formula; space group; method; result
Sc₂Pd₂Ag; No. 127; r2SCAN meta-GGA; "absolute value of the nuclear quadrupole coupling constant of palladium 118 MHz; highest ν_NQR(Pd) 34.1 MHz; zz component of the Ag electric-field-gradient tensor in its principal axis system 10.6 ×10²¹ V/m²; EFG asymmetry parameter η at the Ag site 0.00"
LaGaOSe2; Pca21; r2SCAN meta-GGA; "absolute value of the nuclear quadrupole coupling constant of gallium 31.8 MHz; highest ν_NQR(Ga) 16.5 MHz; zz component of the O electric-field-gradient tensor in its principal axis system 0.25 ×10²¹ V/m²; EFG asymmetry parameter η at the O site 0.18; absolute value of the nuclear quadrupole coupling constant of oxygen 0.157 MHz; highest ν_NQR(O) 0.047 MHz"